{"formula": "an O vacancy in amorphous In-Ga oxide (In:Ga = 1:2)", "case": "180-atom sample no. 1, Fermi level at the conduction band minimum, against ½O2", "xc": "r2SCAN", "remark": "a learned potential made the glass; not checked against measurements; corrected for the glass's own relaxation", "formation energy at the most stable site (charge +2) [eV]": 2.13}
{"formula": "Ta_1 on Co(0001)", "xc": "transition-state theory on r²SCAN+rVV10 with RPBE's prefactor", "remark": "this method missed its lab check on barriers", "rate per path of hopping in the easiest direction (25 °C) [s⁻¹]": 2e+08, "rate per path of hopping in the easiest direction (100 °C) [s⁻¹]": 1.3e+09, "rate per path of hopping in the easiest direction (250 °C) [s⁻¹]": 1.1e+10, "rate per path of hopping in the easiest direction (400 °C) [s⁻¹]": 3.5e+10}
{"formula": "tungsten", "sg": "Im-3m, #229", "case": "isolated 4.04 nm thick (110) slab, 18 atomic layers, 300 K, current along [1-1-1]", "xc": "PBEsol + non-self-consistent spin-orbit coupling on rescaled r²SCAN geometries", "remark": "not checked against measurements", "ballistic conductance per width (Fermi level shifted by -0.2 eV) [G₀/nm]": 44.4, "ballistic conductance per width (Fermi level shifted by -0.1 eV) [G₀/nm]": 44.9, "ballistic conductance per width (Fermi level shifted by +0.1 eV) [G₀/nm]": 50.2, "ballistic conductance per width (Fermi level shifted by +0.2 eV) [G₀/nm]": 55.1}
{"formula": "free-standing (001) slab of polar orthorhombic (Pca21) ZrO2 with 8 cation layers", "case": "polar axis c, with 2 H2O taken up on each face and 1 × (H⁺ taken off on the positive face and H⁺ added on the negative face) per 27 Å² cell", "xc": "r²SCAN on r²SCAN+rVV10 geometries", "remark": "not checked against measurements; sensitive to the arrangement of H", "vacuum level at the polarization's positive face minus that at its negative face [eV]": 0.63}
{"formula": "TiF(NH3)⁺ formation from gas-phase TiF2(NH3) (e⁻ + TiF2(NH3) → TiF(NH3)⁺ + F + 2e⁻)", "xc": "B2GP-PLYP-D3(BJ)//ωB97X-D3(BJ)", "remark": "not checked against measurements", "thermochemical threshold energy at 0 K [eV]": 12.42}
{"formula": "clean Ir(111)", "case": "Si atom (in SiH; bonded to H, and to 3 Ir of the surface) of the adsorbed product of the step SiH2Cl* → SiH2* + Cl* (earlier: SiH2Cl2 dissociates at its bond to Cl), coverage 0.98 per nm²", "xc": "r²SCAN+rVV10", "remark": "one H had left the Si atom beforehand, which the equation doesn't show; the product may have lower forms", "bond length Si-H [Å]": 1.48, "shortest bond length Si-Ir (to the surface) [Å]": 2.30, "longest bond length Si-Ir (to the surface) [Å]": 2.35, "height above the adsorbate-free surface's top heavy atom [Å]": 1.7}
{"formula": "InGaZnO4", "sg": "P2/m", "case": "Au on Ga's site, with its cations ordered, net spin 1 μB at charge +1 and 0 μB at charge 0", "xc": "DD-r²SCAN", "remark": "such values missed their lab check", "vertical emission energy if radiative (electron capture at charge +1) [eV]": 1.92, "vertical photoionization energy (electron release from charge 0) [eV]": 3.74, "vertical emission energy if radiative (hole capture at charge 0) [eV]": 0.34, "vertical photoionization energy (hole release from charge +1) [eV]": 2.17}
{"formula": "one Nb atom on free-standing graphene with a divacancy whose 4 rim atoms are each terminated by one H", "case": "where it lands, in a periodic sheet of 74 atoms", "xc": "r²SCAN+rVV10", "work function (on the atom's side) [eV]": 4.12}
{"formula": "clean Ru(0001)", "case": "reaction [C5H6O2]H* + HfCp(NMe2)3 → [C5H6O2]Hf(C5H5)(NMe2)2* + HNMe2 (HfCp(NMe2)3 = (cyclopentadienyl)tris(dimethylamido)hafnium) at a full inhibitor layer of acetylacetone (enol) (bound by Hacac → C5H7O2* + ½ H2; 2.5 per nm²), 1.57 nm² cell", "xc": "rev-vdW-DF2//r²SCAN+rVV10", "remark": "not checked against measurements", "transition-state energy (relative to the separated reactants) [eV]": -0.03, "activation barrier (from the adsorbed state) [eV]": 0.84, "reaction energy (from the separated reactants to the adsorbed products) [eV]": -0.71, "reaction energy (from the separated reactants to the separated products) [eV]": -0.37}
{"formula": "gaseous PCl2(NHMe)", "case": "name: dichloro(methylamino)phosphine", "xc": "r²SCAN-D4//ωB97X-D3(BJ)", "remark": "not checked against measurements", "vertical ionization energy [eV]": 9.49, "adiabatic ionization energy [eV]": 8.55, "adiabatic electron affinity (the anion is in loosely held pieces) [eV]": 1.14, "anion vertical detachment energy (the anion is in loosely held pieces) [eV]": 3.36}
{"formula": "hydrogenated amorphous silicon carbide (SiC:H) with 42% H (modelled as Si40C44H60)", "case": "reaction Si-C + HF → Si-F + H-C of one molecule with one Si-C bond, at one 1.95 Å bond picked as typical, with the attacked Si bonded to 1 H and 3 C, and the leaving C to 4 Si at angles of 108°, 109° and 110° to the bond", "xc": "rev-vdW-DF2 on r²SCAN+rVV10 geometries", "remark": "barely checked against measurements; the glass is a bond-switching model; probably about 0.2 eV too low, to judge by coupled cluster on molecules; the highest of 2 saddles; a higher saddle may lie on the way", "transition-state energy (relative to the free gas and the empty glass) [eV]": 1.99, "activation barrier (from the molecule's lowest state beside the bond) [eV]": 2.02}
{"formula": "4H-silicon carbide", "case": "complex formed by an O interstitial and a N interstitial, 4H polytype, charge +2, spin 1/2, about Cs symmetry, nucleus: C with 1 N at 1.39 Å and 3 Si at 1.85 to 1.97 Å, 1.39 Å from the atom with the most spin", "xc": "PBEsol on HSE06 geometries", "isotropic ¹³C hyperfine coupling a [MHz]": -4.70, "axial ¹³C hyperfine coupling b (A∥ = a + 2b) [MHz]": 10.1, "net spin on the atom (in its Voronoi cell) [electrons]": 0.102}
{"formula": "gas-phase dissociative ionization e⁻ + ZnCl(StBu) → ZnCl⁺ + StBu + 2 e⁻", "xc": "ωB97M-V//ωB97X-D3(BJ)", "remark": "not checked against measurements", "thermochemical threshold energy at 0 K [eV]": 12.28}
{"formula": "Cl–H bond scission of HCl* to Cl* + H* over the Al/Sc termination of Al3Sc(111)", "xc": "r²SCAN+rVV10//rev-vdW-DF2", "remark": "the same calculation in rev-vdW-DF2 missed its lab check; the path may rise further; probably too high; only an estimate, as no saddle converged", "activation barrier from the adsorbed reactant [eV]": 0.00, "energy of the transition state relative to the gas-phase reactant [eV]": -0.39}
{"formula": "gaseous ZrCl3", "case": "name: zirconium trichloride", "xc": "PBE0-D3(BJ)//ωB97X-D3(BJ)", "vertical ionization energy [eV]": 8.06}
{"formula": "the gas-phase reaction Ni(MeCp)2 + NH3 → Ni(MeCp)(NH2) + MeCpH", "xc": "transition-state theory on ωB97M(2)//PBE0-D3(BJ)", "remark": "not checked against measurements; the barrier from the reactants' complex may be much higher", "log10 of the rate per molecule in s⁻¹ under 100 Pa of the co-reactant (200 °C)": -16.3, "log10 of the rate per molecule in s⁻¹ under 100 Pa of the co-reactant (300 °C)": -13.1, "log10 of the rate per molecule in s⁻¹ under 100 Pa of the co-reactant (400 °C)": -10.8}
{"formula": "α-cristobalite SiO2(101) with a single-silanol density of 4.9 × 10^14 cm⁻²", "case": "etch step (*CH2)(*O)2SiF + CH3F(g) → (*O)2SiF2 + *CH2(CH3) (CH3F breaking the Si-C back bond; CH2 in place of one of the site's O neighbours), 1.63 nm² cell", "xc": "rev-vdW-DF2//r²SCAN+rVV10", "remark": "not checked against measurements; the product probably lies well above its usual form", "reaction energy (from the separated reactants to the product) [eV]": -0.77}
{"formula": "gaseous Me2CO", "case": "name: acetone", "xc": "r²SCAN-D4//ωB97X-D3(BJ)", "remark": "this method's mean absolute error is over its lab check's limit", "vertical ionization energy [eV]": 9.43}
{"formula": "gaseous ZnEt(NEtMe)⁻", "case": "doublet, anion of: ethyl(ethylmethylamido)zinc", "xc": "ωB97X-D3(BJ)", "remark": "the ion is at best metastable", "Zn-C distance (center to ligand) [Å]": 2.032, "Zn-N distance [Å]": 1.923, "C-Zn-N angle [degrees]": 133}
{"formula": "reaction Al(C2H5)3* → Al(C2H5)2* + C2H5* on Al/Ni-terminated NiAl(110) precovered with 6.4 Cl per nm²", "case": "0.94 nm² cell", "xc": "RPBE//rev-vdW-DF2", "remark": "the layer rearranges into a higher form than its reference, and a lower one may exist; it may split as it lands; the search may have missed a lower arrangement of the layer; the reactant is unbound in this method, so this means little", "activation barrier from the adsorbed reactant [eV]": 0.87}
{"formula": "gaseous Rh(C5Me5)(chd)", "case": "chd: 1,3-cyclohexadiene", "xc": "ωB97M-V//PBE0-D3(BJ)", "ground-state spin multiplicity": 1}
{"formula": "AlN(0001) with 0.75 ML NH2 + 0.25 ML NH3 on the surface Al atoms", "case": "reaction N-H* + SiMe3(NMe2) → N-SiMe3* + HNMe2 (SiMe3(NMe2) = (dimethylamino)trimethylsilane), 1.00 nm² cell, gas at 10 Pa", "xc": "transition-state theory on optB88-vdW//r²SCAN+rVV10", "remark": "r2SCAN+rVV10 missed its lab check on sticking probabilities; a lower path may exist; the polar slab has an unscreened field", "Arrhenius activation energy of the reaction from the adsorbed state (250 °C) [eV]": 2.69, "log10 of the rate constant of the reaction from the adsorbed state in s⁻¹ (250 °C)": -15.9, "log10 of the reverse rate constant in s⁻¹ (250 °C)": -8.1, "log10 of the reaction probability per collision (250 °C)": -27.0}
{"formula": "fourth transition state in the aqueous cleavage of the Si-O bond of Si-OH at a corner of the cage Si4O6, whose other corners bear H (a cluster model of SiO2) by HF", "case": "3 further explicit waters, etchant at 1 mol/L, associative path; at this point: Si-O breaks and H transfer", "xc": "B3LYP-D4/C-PCM", "Si-O distance (bond to the leaving group) [Å]": 3.010, "magnitude of the imaginary frequency [cm-1]": 61}
{"formula": "amorphous In-Ga-Zn-O (In:Ga:Zn = 1:2:1)", "case": "Ga atom (bonded to 4 O; 2.96 Å from the defect) at interstitial H (charge -1; as H on metal; nearest metals Ga at 1.5 Å, Ga at 2.7 Å, In at 2.8 Å, Ga at 3.0 Å and Ga at 3.0 Å)", "xc": "r2SCAN", "remark": "not checked against measurements; a learned potential made the glass; usually not the lowest form at this charge; includes a lasting rearrangement of the glass; without the cell's charged background, about 0.2 eV higher per unit of positive charge; with the core hole its sign may differ", "initial-state Ga 1s binding-energy shift (relative to its element's mean in the defect-free film) [eV]": 0.25, "initial-state Ga 1s binding-energy shift (relative to the same atom without the defect) [eV]": -0.08}
{"formula": "180° DW on (21-30) in wurtzite-type GaN", "case": "an IDB* with a kink every 2½ cells, whose step moves those kinks, at -1% biaxial strain across the polar axis", "xc": "r²SCAN+rVV10", "mean bond length of Ga (inside a domain) [Å]": 1.934, "mean bond length of Ga (at the wall) [Å]": 1.927, "mean bond length of Ga (at the moving wall's transition state) [Å]": 1.924}
{"formula": "gaseous CHCl", "case": "name: chloromethylene", "xc": "CCSD(T)//ωB97X-D3(BJ)", "remark": "not checked against measurements; a ground state's spin is unsure; spin-contaminated", "vertical electron affinity [eV]": 0.91}
{"formula": "the gas-phase ligand exchange HfF4 + SiH3N(CH3)2 → Hf(N(CH3)2)F3 + SiH3F", "xc": "r²SCAN-D4//ωB97X-D3(BJ)", "remark": "not checked against measurements", "reaction enthalpy at 298 K [kJ/mol]": 24.5}
{"formula": "unsupported (101) slab of rutile TiO2 (space group P42/mnm) containing 6 cation layers", "case": "2×1 cell, with 1 H2O taken up on each face per 50 Å² cell", "xc": "one-shot HSE06 on r²SCAN+rVV10 orbitals and geometries", "remark": "the same calculation in r2SCAN+rVV10 missed its lab check", "surface energy (mean of both faces, relative to the crystal and free H2O at 0 K) [J/m²]": 0.7, "energy change from the bare film (per H2O taken up, negative if favorable) [eV]": -1.299}
{"formula": "6-atom Mo cluster on bare Si0.5Ge0.5(100), with buckled dimers (p(2×2))", "case": "lowest form found, unreacted with the surface", "xc": "r²SCAN+rVV10", "remark": "this method missed its lab check; may include a change of the surface itself; an atom lies within the surface; a much lower form may have been missed; a larger cell may hold a lower, longer shape; rests on an intact structure that is metastable against reacting with the surface", "energy to split into adsorbed clusters of 4 and 2 atoms [eV]": 0.56}
{"formula": "formation of C* and H* from surface-bound CH on the (111) facet of Rh with preadsorbed I at an areal density of 6.0 nm⁻²", "case": "1.01 nm² cell", "xc": "optB88-vdW//rev-vdW-DF2", "remark": "the same calculation in rev-vdW-DF2 missed its lab check on clean surfaces' barriers", "activation barrier from the adsorbed reactant [eV]": 1.41, "reverse activation barrier from the separately adsorbed products [eV]": 0.66, "energy of the transition state less that on the clean surface, both relative to the gas [eV]": 0.82}
{"formula": "rutile TiO2", "case": "(100) film strained 25% of the way to the lattice of SnO2, space group Pnn2, the ideal rutile cell's axes", "xc": "PBEsol", "remark": "not checked against measurements; functionals disagree on how polar it is; undoped rutile TiO2 comes out much too soft", "mean polar displacement of Ti along a [Å]": 0.000, "mean polar displacement of Ti along b [Å]": 0.000, "mean polar displacement of Ti along c [Å]": 0.121}
{"formula": "bare RuAl(110) surface", "case": "Cl atom (in Cl3Ti; bonded to Ti, and to Ru of the surface; one of 3 alike) of reacted TiCl4 (split into Cl3Ti (on Al and Ru) and Cl (on Al and Ru)), coverage 1.00 per nm²", "xc": "PBEsol ΔSCF on r²SCAN+rVV10 geometries", "remark": "its lab check passed, but had no case like this; other products may be lower", "core-level Cl 2p3/2 binding energy (from the Fermi level, calibrated to one measured line) [eV]": 198.79}